{"formula": "rutile SnO2", "sg": "No. 136", "case": "molybdenum on the tin site, charge 0, spin 1, about C2h symmetry, nucleus: O with 1 Mo at 2.03 Å and 2 Sn at 2.07 to 2.08 Å, 2.03 Å from the atom with the most spin, mean of 2 alike", "xc": "HSE", "isotropic ¹⁷O hyperfine coupling a [MHz]": 2.03, "axial ¹⁷O hyperfine coupling b (A∥ = a + 2b) [MHz]": 1.20, "quadrupole coupling eQVzz/h of ¹⁷O [MHz]": 4.90, "field-gradient asymmetry η": 0.42, "net spin on the atom (in its Voronoi cell) [electrons]": 0.046, "net s spin on the atom (in its PAW sphere) [electrons]": -0.001}
{"formula": "amorphous In-Ga-Zn oxide (In:Ga:Zn = 2:3:1)", "case": "metal with a share of the trapped electrons at an O vacancy (charge 0)", "xc": "HSE06 on r2SCAN geometries", "remark": "such values missed their lab check; a learned potential made the glass; some sites include a lasting rearrangement of the glass", "size of the quadrupole coupling C_Q of ⁷¹Ga (mean over 32 sites where that is Ga) [MHz]": 19.3, "size of the quadrupole coupling C_Q of ⁷¹Ga (lowest of 32 sites where that is Ga) [MHz]": 5.4, "size of the quadrupole coupling C_Q of ⁷¹Ga (highest of 32 sites where that is Ga) [MHz]": 41.4, "scatter (1σ) of the size of the quadrupole coupling C_Q of ⁷¹Ga (over 32 sites where that is Ga) [MHz]": 8.2, "size of the quadrupole coupling C_Q of ⁷¹Ga (mean over the 29 sites where it's bonded to 3 O) [MHz]": 19.4, "size of the quadrupole coupling C_Q of ⁷¹Ga (mean over the 3 sites where it's bonded to 4 O) [MHz]": 18.2}
{"formula": "Cu(P(CH3)3)Cp + CH3CH(CH3)OH thermal ALD process for Cu on Cu(111)", "case": "doses: 10 Pa for 2 s then 100 Pa for 10 s, with 5 s purges", "xc": "a mean-field microkinetic model on rev-vdW-DF2 (worse than guessing on published processes)", "remark": "this model missed its lab check; the precursor already loosens a ligand as it lands; the model has no sink for the precursor's carbon, so any that stays limits growth; no growth of Cu; that may be false, as this functional puts deposition too far uphill", "net Cu growth per cycle (100 °C) [atoms/nm²]": 0.00}
{"formula": "In2O3", "sg": "No. 206", "case": "bixbyite, tensile strain along [110] with the remaining stresses zero", "xc": "GGA-PBEsol", "true tensile stress (at 15% tensile strain) [GPa]": 15.7, "true tensile stress (at 16.2% tensile strain) [GPa]": 15.4, "true tensile stress (at 17.5% tensile strain) [GPa]": 14.5}
{"formula": "quartz (SiO2)", "sg": "No. 154", "case": "aluminum on the silicon site complexed with carbon on the silicon site, total magnetic moment 2 μB for q = +1 and 1 μB for q = 0", "xc": "r²SCAN", "remark": "such values missed their lab check", "effective phonon energy (charge +1, along the +1/0 configuration coordinate) [meV]": 30, "relaxation energy (charge 0, from the geometry of charge +1) [eV]": 0.64, "Huang Rhys factor (charge 0, from the geometry of charge +1)": 11, "effective phonon energy (charge 0, along the +1/0 configuration coordinate) [meV]": 38, "emission width at 0 K (electron capture at charge +1) [eV]": 0.55}
{"formula": "the product complex of the gas-phase protolysis TaCp(CO)4 + CH3OH → Ta(CH3O)(CO)4 + CpH", "case": "singlet", "xc": "ωB97X-D3(BJ)", "H-C distance (bond that the reaction forms) [Å]": 1.10, "H-C Mayer bond order (bond that the reaction forms)": 0.91}
{"formula": "TiN/o-Hf0.5Zr0.5O2/TiN stack in short circuit ((001)-oriented Pca2_1 film, Ti-terminated (111) electrodes)", "case": "8 cation planes thick, ordered alloy, rock-salt TiN strained to fit the film, abrupt single-domain model, polarization counted from cubic fluorite, with 1/2 O removed and 1/2 N added for each outermost cation at its top interface, polarized toward the top interface", "xc": "r2SCAN+rVV10", "remark": "not checked against measurements; the film became distorted at an interface", "out-of-plane polarization in the film's middle as a share of the bulk's [%]": 93}
{"formula": "Zr in place of one Si atom 4.9 Å below the Ni/Si-terminated NiSi(111) surface", "case": "axes b < a < c", "xc": "BEEF-vdW on rescaled rev-vdW-DF2 geometries", "remark": "the same calculation in rev-vdW-DF2 missed its lab check on pure metals", "substitution energy (Zr taken from solid Zr, Si returned to solid Si) [eV]": 0.52}
{"formula": "β-Si3N4(0001) with 6.0 NH2 and 6.0 NH per nm²", "case": "reaction N-H* + Zr(MeCp)2Me(OMe) → N-Zr(MeCp)2(OMe)* + CH4 (first ligand exchange), 1.50 nm² cell", "xc": "r2SCAN+rVV10", "H-C distance at the transition state (a bond that the reaction forms) [Å]": 1.45, "Zr-N distance at the transition state (a bond that the reaction forms) [Å]": 2.30, "N-H distance at the transition state (a bond that the reaction breaks) [Å]": 1.30, "Zr-C distance at the transition state (a bond that the reaction breaks) [Å]": 2.56, "lower bound on the transition state's imaginary frequency [cm-1]": 1255}
{"formula": "Si3Ge (P-4m2) with In on 0.521% of the Si sites (1.9×10²⁰ cm⁻³)", "case": "ordered alloy, periodic array of neutral dopants, site beside 2 Si and 2 Ge, at the undoped r2SCAN lattice, site symmetry mm2, no spin-orbit coupling", "xc": "TASK on r2SCAN geometries", "remark": "not checked against measurements; another form is close in energy, and other methods may prefer it", "Fermi level below the valence band edge (undoped host with as many holes in jellium) [eV]": 0.138}
{"formula": "Ge atom inserted into amorphous La2O3", "case": "defect charge +3, EF at mid-gap, mean over cells (lowest-energy site in each)", "xc": "HSE06 on r2SCAN geometries", "remark": "not checked against measurements; a learned potential made the glass; an electronic state is unsure; the glass settled further in some cells; this method may prefer other sites", "solution energy (against a free Ge atom) [eV]": -3.74}
{"formula": "As2Se3 (amorphous)", "case": "one CH4 molecule, at the bottleneck of one simulation cell, centered 2.2 Å from the nearest atom of the unperturbed glass, shortest guest–host contact H···As 2.57 Å", "xc": "r2SCAN+rVV10", "remark": "not checked against measurements; a learned potential made the glass; one of the path's saddles is unconfirmed, so the barrier may be too low; a lower path may be missing", "barrier to permeation (highest point of the easiest path through the glass, relative to the free gas) [eV]": 1.12, "barrier to diffusion (highest point of the easiest path through the glass, relative to the lowest site) [eV]": 1.24, "zero-point correction to the barrier to permeation [eV]": 0.07}
{"formula": "AlN(0001), with NH2 on three in four of the top Al atoms and NH3 on the rest, after adsorbing 2.0 HF per nm²", "case": "1.00 nm² cell", "xc": "r2SCAN+rVV10", "remark": "the polar slab has an unscreened field", "shift of the vacuum level from the unmodified surface (against the potential deep in the slab) [eV]": 0.00}
{"formula": "hexagonal La2O3", "sg": "No. 164", "case": "yttrium on the lanthanum site complexed with yttrium on the lanthanum site, charge -1, spin 1/2, about C1 symmetry, nucleus: La with 7 O at 2.34 to 2.93 Å, 3.79 Å from the atom with the most spin", "xc": "PBEsol on HSE06 geometries", "remark": "the defect's images may have set the spin's place", "net spin on the atom (in its Voronoi cell) [electrons]": 0.081}
{"formula": "fluorite CaF2", "case": "interstitial zinc, lowest-energy state along the hop path", "xc": "HSE", "remark": "not checked against measurements", "relaxation volume (charge 0) [Å³]": 23.9}
{"formula": "adsorbate-free Co(0001)", "case": "B atom (in BH2; bonded to 2 H, and to 3 Co of the surface) of the adsorbed product of the step BH3 → BH2* + H*, surface coverage 1.19 nm⁻²", "xc": "PBEsol ΔSCF on r2SCAN+rVV10 geometries", "remark": "its lab check passed, but had no case like this; the product may have lower forms", "core-level B 1s binding energy (from the Fermi level, calibrated to one measured line) [eV]": 188.42}
{"formula": "cubic rocksalt (B1) AlN with gallium and yttrium substituting 12.5% and 12.5% of the cations, respectively", "case": "unstressed, disorder represented by a single Al36Ga6Y6N48 quasirandom cell", "xc": "DFT-LDA", "remark": "the same calculation in HSE06 missed its lab check", "calculated band gap (counting any defect levels) [eV]": 2.57}
{"formula": "P21/c ZrO2 with 9.38% of the cations replaced by Ga and 9.38% by V", "case": "unstressed, disorder represented by a single Zr26Ga3V3O64 quasirandom cell", "xc": "GGA-PBEsol", "remark": "not checked against measurements", "mean optical permittivity": 5.54}
{"formula": "monoclinic HfO2", "sg": "P21/c", "case": "Mg on Hf's site next to a vacancy of O, on the O site with 3 Hf neighbours at a mean 2.08 Å, net spin 1 μB at charge +1 and 0 μB at charge 0", "xc": "HSE", "remark": "one charge is never the lowest (negative U); such values missed their lab check", "effective phonon energy (charge +1, along the +1/0 configuration coordinate) [meV]": 28, "relaxation energy (charge 0, from the geometry of charge +1) [eV]": 1.54, "Huang Rhys factor (charge 0, from the geometry of charge +1)": 42, "effective phonon energy (charge 0, along the +1/0 configuration coordinate) [meV]": 33, "emission width at 0 K (electron capture at charge +1) [eV]": 0.59}
{"formula": "gaseous Sn(SiH3)2", "case": "name: bis(silyl)tin", "xc": "G0W0@ωB97X-D3(BJ)//ωB97X-D3(BJ)", "binding energy of occupied level 1 (counted from the highest, with levels of like energy grouped) [eV]": 8.3}
{"formula": "cubic Y2O3", "case": "cobalt on the yttrium site, on Y bonded to 6 O at 2.28 Å on average, magnetization 6 μB per cell at charge +2 and 5 μB per cell at charge +1, not the lowest-energy form at charge +1", "xc": "r²SCAN", "remark": "the same atoms are lower as another defect; the spin is unsure; one charge would lose its carrier to a band; the host also self-traps holes; such energies were too low in their lab check", "vertical photoionization energy (hole release from charge +2) [eV]": 0.90}
{"formula": "MoSi2", "sg": "No. 139", "case": "(001) cleavage through a layer of interstitial H, C11b structure, 2.44 H per nm² or 1 per 4 primitive cells of the plane, charge-neutral cell, cleaved between atomic planes 1.33 Å apart, Si-terminated on both sides", "xc": "r²SCAN", "remark": "not checked against measurements", "change in the rigid work of separation per H atom (from the pure crystal's) [eV]": -0.48, "peak traction (in rigid separation) [GPa]": 35.3, "relative change in the peak traction (from the pure crystal's) [%]": -0.1}
{"formula": "uncoated rutile-phase TiO2(110)", "case": "ordered monolayer of the amine C6H7N (R-NH2 → RNH2*, R = phenyl), grafting density 3.49 molecules/nm², 2 per simulation cell", "xc": "rev-vdW-DF2", "remark": "this kind of calculation missed its lab check; sensitive to the slab's thickness", "monolayer thickness (from the uncoated surface's top atom to the molecules', not counting H) [Å]": 4.0}
{"formula": "NH-terminated TiN(111) (1 ML of NH on the sites of the next N layer)", "case": "F atom (in F2HN, which has no bond to the surface; bonded to N; one of 2 alike) of reacted NF3 (split into F2HN (with H from the slab, with no bond to the surface) and F (on Ti)), surface coverage 1.08 nm⁻²", "xc": "r2SCAN+rVV10", "remark": "an idealized termination; other products may be lower", "bond length F-N [Å]": 1.42, "height above the adsorbate-free surface's top heavy atom [Å]": 2.7}
{"formula": "a-InZnO (In:Zn = 2:1)", "case": "O atom (bonded to 3 In; to 3 In and 1 Zn without the defect; 2.81 Å from the defect) at interstitial H (charge -1; as a hydroxyl; nearest metals Zn at 2.5 Å, Zn at 2.6 Å, Zn at 2.6 Å, In at 2.7 Å and In at 2.8 Å)", "xc": "HSE06 on r2SCAN geometries", "remark": "such values missed their lab check; a learned potential made the glass; it may ionize in a larger cell; metals trap two of the electrons, and in HSE06 such forms are almost never as stable as charge +1", "quadrupole coupling C_Q of ¹⁷O [MHz]": 2.11}
{"formula": "Si-terminated TaSi2(10-12) surface with one Si atom at 4.2 Å depth replaced by Rh", "xc": "BEEF-vdW on rescaled rev-vdW-DF2 geometries", "remark": "the same calculation in rev-vdW-DF2 missed its lab check on pure metals", "substitution energy (Rh taken from solid Rh, Si returned to solid Si) [eV]": 1.17}
{"formula": "Aurivillius-phase Ta2Bi2SrO9", "sg": "No. 36", "case": "boron on the tantalum site", "xc": "HSE", "remark": "this charge state isn't settled", "distance from the B atom to its nearest neighbour, O (charge +4) [Å]": 1.38, "displacement of the B atom from the lattice site (charge +4) [Å]": 1.08, "distance from the B atom to its nearest neighbour, O (charge +3) [Å]": 1.37, "displacement of the B atom from the lattice site (charge +3) [Å]": 1.23, "distance from the B atom to its nearest neighbour, O (charge +2) [Å]": 1.38, "displacement of the B atom from the lattice site (charge +2) [Å]": 1.16}
{"formula": "a-InGaO (In:Ga = 3:1)", "case": "O atom (bonded to 4 In; 3.16 Å from the defect) at an O vacancy holding one H (charge -1; as H on metal; the missing O was bonded to 4 In; nearest metals In at 2.0 Å, In at 2.3 Å, In at 2.3 Å, In at 2.3 Å and In at 3.6 Å)", "xc": "r²SCAN", "remark": "not checked against measurements; a learned potential made the glass; it may ionize in a larger cell; metals trap two of the electrons, and in HSE06 such forms are almost never as stable as charge +1; without the cell's charged background, about 0.2 eV higher per unit of positive charge; with the core hole its sign may differ", "initial-state O 1s binding-energy shift (relative to its element's mean in the defect-free film) [eV]": 0.17, "initial-state O 1s binding-energy shift (relative to the same atom without the defect) [eV]": 0.04}
{"formula": "MgO", "case": "nitrogen on the oxygen site, total magnetic moment 1 μB for q = +2 and 2 μB for q = +1", "xc": "HSE", "remark": "one charge is never the lowest (negative U); a lower electronic state was found; one vibration describes it poorly; such values missed their lab check", "effective phonon energy (charge +2, along the +2/+1 configuration coordinate) [meV]": 109, "Huang Rhys factor (charge +1, from the geometry of charge +2)": 120, "effective phonon energy (charge +1, along the +2/+1 configuration coordinate) [meV]": 44}
{"formula": "initially bare Si0.5Ge0.5(100), with buckled dimers (p(2×2)), after adsorbing 9.8 O per nm²", "case": "1.23 nm² cell", "xc": "r2SCAN+rVV10", "remark": "a rebuilt layer, which a real surface needn't reach; one random arrangement of the alloy; this method missed its lab check on level shifts", "shift of the vacuum level from the unmodified surface (against the potential deep in the slab) [eV]": -0.61}
{"formula": "amorphous InGaZnO_x (In/Ga/Zn molar ratio 10/1/1)", "case": "O atom (bonded to 3 In and 1 Ga at 1.94 to 2.21 Å), no defects, quench #6", "xc": "r²SCAN", "remark": "such values missed their lab check; a learned potential made the glass", "quadrupole coupling C_Q of ¹⁷O [MHz]": -2.12, "field-gradient asymmetry η": 0.47}
{"formula": "(100) AgCl", "case": "reaction Ag* + THF(g) → Ag(THF)* at a top Ag atom (originally bonded to 4 Cl), cell area 1.81 nm²", "xc": "RPBE//r2SCAN+rVV10", "remark": "not checked against measurements; the whole slab distorted, so it may not be the real surface", "reaction energy of the ligand's uptake [eV]": 0.29}